Task: estimate the rev-vdW-DF2 result for the band of the antisymmetric Si-O stretch of O bonded to Mg and two Si (one mode per cell) at the reacting site after the step Mg-O-H* + HfCl4 → Mg-O-HfCl3* + HCl (earlier: MgCp2 binds at O-H and loses Cp as CpH, then H2O replaces the grafted group's Cp with OH, releasing CpH) on low-cristobalite SiO2(101) (single-silanol coverage: 4.9 nm⁻²) (cell area 1.6 nm²) (remark: the product may have lower forms).
Answer: avg. bond length (stretching bonds) 1.666 Å